Simulation summary

At the r²SCAN level, TaRhAuMn (I-4m2) shows a formation energy from the elements of -0.3 eV/atom.